Formula, System, Theory, Remark, Workfunction [eV]
SnAsSe3, "sheet, two layers, parallel, Se over a deeper Se", HSE06+D3(BJ), -, 5.21
PbSnSe₂, "2D sheet, two layers, parallel, Pb over Sn", HSE06, doubtful, 5.49
NbSeTe, "2D sheet, two layers, turned 180°, Se over Nb", LDA, doubtful, 5.34
HfBiTe, 2D sheet, r2SCAN+D3(BJ), -, 4.66
CoSe, "2D sheet, two layers, parallel, Se over a hollow", EV93, -, 3.92
TaSe₂, "2D sheet, two layers, parallel, Se over Se", LDA, -, 4.98
Ni₃GeTe₂, "2D sheet, two layers, parallel, Te over Te", r2SCAN+rVV10, -, 4.39
ordered Sn₀.₅Ge₀.₅Te, "2D sheet, two layers, turned 180°, Sn over Ge", mTASK, doubtful, 4.55
Ni₂SnTe₂, "2D sheet, two layers, parallel, Te over Te", rev-vdW-DF2, -, 5.06